DFT results

When LaBiAl$_2$O$_6$ (space group R32, #155) is calculated with DFT (PBEsol), the calculated E$_g$ is 2.70 eV.
We ran MS2 on Cd3SeTe2 (space group P-3m1) and found that its average DOS within approximately ±0.2 eV of the Fermi level is 0.347 states/eV per atom.